- Cu8In3Sn (space group Cm), neutral N interstitial, 36-atom simulation cell: BEEF-vdW mean density of states in a window of roughly ±0.4 eV centred on E_F 0.264 states/eV per atom
- La6RhSn2 (space group P-62m): HSE (remark: doubtful: it includes the strain energy of another functional's geometry) E_f -0.7 eV/atom